Formula, System, Method, Remark, Activation barrier from the adsorbed state [eV], ΔE‡ relative to the separated reactants [eV]
"methylated amorphous SiO2 (a model of SiOCH), with 2.8 Si-CH3 and 1.4 OH per nm²", "reaction AsH3 → AsH2* + H* (with the H going to the surface's O, opening one of the surface's Si-O bonds), 1.45 nm² cell", optB88-vdW//r2SCAN+rVV10, r2SCAN+rVV10 missed its lab check on barriers; a lower path may exist; one patch of a glass that a learned potential made; the slab may have a lower form, 2.71, 2.25
β-Si3N4(0001) with 6.0 OH and 6.0 NH per nm², "reaction O-H* + hexyne → O-(hexyne·H)* (hexyne = 3-hexyne), 1.50 nm² cell", optB88-vdW//r2SCAN+rVV10, r2SCAN+rVV10 missed its lab check on barriers; the slab has a lower form, 1.73, 0.98